Q: What does LAK on r²SCAN geometries give for a Ga atom (bonded to 4 O; 3.63 Å from the defect) at interstitial H (charge +1; as a hydroxyl; nearest metals Zn at 2.4 Å, Zn at 2.5 Å, Ga at 2.6 Å, In at 2.8 Å and Zn at 2.8 Å) in InGaZnO4 quenched into the amorphous state at 270 K ps⁻¹ (remark: such values missed their lab check; a learned potential made the glass; includes a lasting rearrangement of the glass; the sign means little, as η is near 1)?
A: The ⁷¹Ga QCC (C_Q) is -19.4 MHz.